First-principles data

Sn2WSiO8 (space group R3m), at 2 GPa by GLLB-SC → calculated band gap 3.51 eV
sodium beryllium arsenide (NaBeAs) (space group F-43m) by mBJ → hole mass (harmonic mean over directions) 0.296 m_e
Ta2NbC3 (space group P-6m2), -1% uniaxial strain along [0001] by DFT-PBEsol → density of states within about 0.4 eV of the Fermi level 0.425 states/eV per atom
Zn5S4Se (space group R3m) by Stillinger-Weber (force field) → volume 20.4 Å³ per atom